| Crystal | Case | Method | Remark | Mean initial-state N 1s core-level shift (CLS), referenced to the average BE inside the GaN [eV] | min. initial-state N 1s CLS (vs. GaN interior average) [eV] | max. initial-state N 1s CLS (vs. GaN-interior average) [eV] |
|---|---|---|---|---|---|---|
| HfO2 layer on the (0001) surface of GaN | model's 60 N atoms bonded to four Ga in the GaN in a stack | PBEsol on HSE06 geometries | atoms' shifts narrowly missed their lab check; one small model of the interface | 0.01 | -0.20 | 0.41 |